Computed values

[r2SCAN+rVV10] 3-hexyne adsorbed on hydroxylated monoclinic HfO2(-111), with 2.3 terminal OH and 2.3 bridging OH per nm², coverage 0.76 per nm², intact: net Bader charge on the adsorbate = 0.03 e, vacuum level shift on adsorption = -0.36 eV
[optB88-vdW//r2SCAN+rVV10] clean Ru(0001), reaction Hf(MeCp)2Me(OMe) → Hf(MeCp)2(OMe)* + Me* (Hf(MeCp)2Me(OMe) = methoxo(methyl)bis(methylcyclopentadienyl)hafnium) at a full inhibitor layer of acetylacetone (enol) (bound by Hacac → C5H7O2* + ½ H2; 2.5 per nm²), in-plane cell area 1.57 nm² (remark: not checked against measurements): reaction energy (from the separated reactants to the adsorbed products) = -0.72 eV